compound	symmetry	theory	result
GdRe4Si2	Pnnm	DFT (r2SCAN)	average net Bader charge per Gd atom 1.60 e; average net Bader charge per Re atom -0.40 e; average net Bader charge per Si atom 0.01 e
CoFeGe4	I4/mcm	DFT (r2SCAN)	real part of the relative permittivity at 633 nm 5.1; optical dielectric constant (imaginary part, 633 nm) 35
NaV6O11	Cmc21	r2SCAN+U	effective density of states in the valence band at room temperature 2.5e+20 cm⁻³; spacing between the uppermost valence band and the next one of like spin 0.00 eV; depth of the opposite-spin valence-band top below the VBM 2.19 eV
BaO8PuV2	C2/m	DFT (r2SCAN)	volume per atom 17.1 Å³/atom
Y2InAl	Amm2	DFT (r2SCAN)	hyperbolic bandwidth 0.00 eV; average interband contribution to Im(ε) in the 800–2500 nm range 24
Ba3Au4Sb4	C2/m	r2SCAN+rVV10	DOS at the Fermi level 0.18 per eV per atom
AuNaTe	P63/mmc	r2SCAN+rVV10	Pugh's ratio B/G 2.93; longitudinal wave velocity 2.76 km/s; shear-wave speed c_s 1.34 km/s; mean sound velocity v_m 1.50 km/s; T_D 152 K; theoretical minimum κ_L 0.35 W/m-K
InMg6Pt	R-3m	DFT (r2SCAN)	R at λ = 450 nm 72 %; R at λ = 550 nm 75 %; R at λ = 633 nm 75 %; R at λ = 650 nm 76 %
RaLu2F8	C2/m	DFT (r2SCAN)	calculated rate of change of the minimum vertical gap with the natural logarithm of volume -1.68 eV; bulk modulus of elasticity 95.0 GPa
HNRa2	P-3m1	r2SCAN with spin–orbit coupling	r2SCAN band gap with spin-orbit coupling 1.31 eV
Mn2Pt9Sb	P4/mmm	DFT (r2SCAN)	magnetic moment per atom 0.00 Bohr magnetons per atom
AlAu2YZn	I-4m2	DFT (r2SCAN)	Y-4d N(E_F) per eV per Y atom 0.82; Au-5d N(E_F) per eV per Au atom 0.087; Zn-3d N(E_F) per eV per Zn atom 0.009; Al-3p N(E_F) per eV per Al atom 0.61
RbPuVCl6	P-31c	r2SCAN+U	formation energy from the elements -2.13 eV/atom
C3N3Sb2Zr8	P-3m1	DFT (r2SCAN)	antimony 5p occupation number per atom 3.5; centre of gravity of the occupied Sb 5p states with respect to the Fermi energy -3.75 eV; nitrogen 2p occupation number per atom 4.1; centre of gravity of the occupied N 2p states with respect to the Fermi energy -5.24 eV
As4Pt4Ti3	I-42m	DFT (r2SCAN)	formation energy from the elements -0.83 eV/atom
InMg2Pd2Sc5	P4/mbm	DFT (r2SCAN)	volume per atom 22.4 Å³/atom